Simulation summary

rev-vdW-DF2//r2SCAN+rVV10 predicts that the removal of one surface atom as SiF2(g) on Si(111), each top Si atom capped by one H, after adsorption of 2.6 HF nm⁻² (1.15 nm² cell) (remark: not checked against measurements; a rebuilt layer, which a real surface needn't reach; an upper bound) has a ΔE_removal at the most favorable site found, with any ligands drawn from the surface of 1.85 eV.
PBE0-D3(BJ) gives the gas-phase reaction SiCl3(NEt2) → SiCl3 + NEt2 (remark: not checked against measurements) a BDE at 298 K of 383.0 kJ mol⁻¹ and a reaction entropy at 298 K and 1 bar of 191 J/(mol K).
PBE0-D3(BJ)//ωB97X-D3(BJ) gives the gas-phase dissociative ionization e⁻ + GeF4(py) → GeF4⁺ + pyridine + 2 e⁻ (py: pyridine) (remark: not checked against measurements) a thermochemical threshold at 0 K of 15.32 eV.
HSE06 predicts that interstitial H next to interstitial H in zinc-blende ZnS (F-43m) (in its lowest form at each charge) (remark: the pair may not be bound; not checked against measurements) has a formation energy relative to the unstrained crystal at -1.5% hydrostatic volume strain, charge +2, Fermi energy at the valence band edge of 209 meV, a formation energy relative to the unstrained crystal at +1.5% hydrostatic volume strain, charge +2, Fermi energy at the valence band edge of -207 meV, a formation energy relative to the unstrained crystal at -2% biaxial strain in the (001) plane, most stable orientation, defect charge +2, Fermi energy at the valence band edge of 301 meV, a formation energy relative to the unstrained crystal at +2% biaxial strain in the (001) plane, most stable orientation, defect charge +2, Fermi energy at the valence band edge of -71 meV, a formation enthalpy change of the defect in charge state +2 with uniaxial loading along [110] to -1% strain, preferred orientation, Fermi energy at the valence-band edge of 129 meV and a formation enthalpy change of the defect in charge state +2 with uniaxial loading along [110] to +1% strain, preferred orientation, Fermi energy at the valence-band edge of -27 meV.